Simulation summary

optB88-vdW predicts that the Cu-Pt-Al compound CuPtAl2 (Pmmm) (fixed IrPtAl2 cell) has an electronic density of states near the Fermi level (within about 0.2 eV) of 0.325 states/eV per atom and a mean Fermi speed of 7.706 10⁵ m/s.
DFT-PBEsol gives Ag3SO4F (P-43m) (pressurized to 4 GPa) an average volume per atom of 13.0 A^3/atom.
optPBE-vdW predicts that Zr3S3SeTe2 (Cm) ((001) biaxial strain, ε = +3%) has an average volume per atom of 28.6 A^3/atom.
DFT-PBEsol gives In2S2Te (Immm) a heat of formation of -0.38 eV/atom.
DFT-r2SCAN gives In3BiSb4O12 (P1) a me* of 1.29 m_0.
PET-OMat-S (machine-learned potential) predicts that Ca2Ag3 (Immm) (remark: without LO-TO splitting) has a highest Γ-point phonon frequency of 181 1/cm.
SOGGA gives Mg2ZnCdSe4 (Cm) (+3% biaxial strain in the (010) plane) a ΔE vs. the undeformed cell of 11.81 meV per atom and an average in-plane normal stress (+ tensile, − compressive) of 2.551 GPa.
DFT-r2SCAN gives ordered Si0.75Ge0.25O2 (Pmmm) a lattice parameter a of 2.719 Å, a cell parameter along the b axis of 5.989 Å, a cell length c of 6.018 Å, a density of 4.827 g/cm^3 and a mean nearest-neighbour (NN) spacing of 1.780 Å.
GFN1-xTB (tight binding) gives Al4NP2As (Pmm2) (-0.5% uniaxial strain along [001]) a ΔE vs. the undeformed cell of 0.087 meV per atom and a σ (uniaxial, tension positive) of -0.306 GPa.
DFT-HSE06 gives Ta8Si3Ge (P422) a heat of formation of -0.60 eV/atom.
AM05 predicts that SrMoF6 (strontium molybdenum fluoride) (P312) ((11-20) biaxial strain, ε = -0.8%) has a largest atomic spin magnetic moment of 1.632 μ_B, a ΔE vs. the undeformed cell of 0.180 meV per atom and an average in-plane normal stress (+ tensile, − compressive) of -0.231 GPa.
DFT (LDA) gives LaTiBiO6 (lanthanum titanium bismuth oxide) (P312) a theoretical E_gap of 1.91 eV.
r2SCAN+D3(BJ)+SOC predicts that Cs4Sr4AsPBi2 (I4mm) has an average volume per atom of 44.1 A^3/atom.
Stillinger-Weber (force field) predicts that ordered HgSe0.4Te0.6 (R3m) has a lowest q = 0 optical phonon frequency ν_opt (minus sign if imaginary) of 22.62 1/cm.
DFT-HSE06 gives In5As3S3 (Pmm2) a theoretical E_gap of 1.02 eV.
DFT-r2SCAN predicts that Sr2FeCuO6 (R-3) (remark: doubtful) has a heat of formation of -1.92 eV/atom.
PBEsol0 predicts that Al2S3 (R-3) has a theoretical E_gap of 3.84 eV. Experiment gives Al2S3 (P61) a band gap of 4.1 eV.
DFT-PBEsol gives V4CN (C2/m) a resistivity ρ at 300 K of 17.5 μΩ cm.
DFT-PBEsol predicts that the V-Mo-Cr compound V2MoCr (F-43m) ((001) biaxial strain, ε = +1.5%) (remark: without LO-TO splitting) has a highest Γ-point phonon frequency of 304 1/cm.
DFT-PBEsol gives the Sc-Zr compound Sc3Zr (Pmm2) a compression modulus of 67 GPa.
DFT-r2SCAN predicts that the Rh-Zn-Sn compound RhZnSn (F-43m) (fixed AgZnSn cell) has a resistivity ρ at 300 K of 16.6 μΩ cm.
r2SCAN+D3(BJ) predicts that Zr3TaSi4Te4 (I4mm) (remark: doubtful) has a ΔH_mix relative to TaSiTe (P4/nmm) and ZrSiTe (P4/nmm) of 8.803 meV per atom.
r2SCAN+SOC gives Fr2BaPbF6 (francium barium lead fluoride) (R3) a me* of 1.66 m_0.
DFT-PBEsol gives gallium orthotantalate (GaTaO4) (Cmmm) a lowest q = 0 optical phonon frequency ν_opt (minus sign if imaginary) of 91.96 1/cm, a mean electronic dielectric constant ε∞ of 5.155 and a polarization-averaged long-wavelength refractive index of 2.270.